First-principles data

ZrGe₂N₄ [R3m] was studied in DFT (PBE), where its calculated energy band gap equals 0.99 eV.
A sheet of copper tungsten sulfide was studied in GLLB-SC, where its calculated energy band gap equals 2.55 eV.
Pb2CoF6 [Cmce] was studied in PBE+U, where its ΔHf equals -2.54 eV per atom.
KLaSn₂O₆ [P4/mmm] (+2% biaxial strain in the (110) plane, other dimensions held) was studied in DFT (PBE), where its E_strain equals 10.84 meV/atom and its mean in-plane normal stress in the tension-positive convention equals 6.222 GPa.
NiAsTe [Immm] was studied in PET-OMat-S (machine-learned potential) (remark: doubtful: it relaxed to a cell whose proportions differ from the given one's by over 8%), where its mean atomic volume equals 19.3 Å^3/atom.
Ti₃MoN₂ [Imm2] (-1% biaxial strain in the (001) plane) was studied in DFT (PBE), where its d_max from Mo to its first coordination shell equals 2.071 Å and its strain perpendicular to the (001) plane equals 0.844 %.
CaRuO3 [Cmcm] was studied in r2SCAN meta-GGA (remark: doubtful), where its DOS at EF equals 0.448 states/eV per atom.
Within PET-OMat-S (machine-learned potential), Co₂MoVAs₄ [P6̄m2] is found to have a VRH shear modulus G of 56.48 GPa, a Young's modulus (Voigt–Reuss–Hill average) of 149.7 GPa, a second-order elastic constant C11 of 176.0 GPa, a second-order elastic constant C12 of 117.8 GPa, a second-order elastic constant C13 of 114.9 GPa and a second-order elastic constant C33 of 251.9 GPa.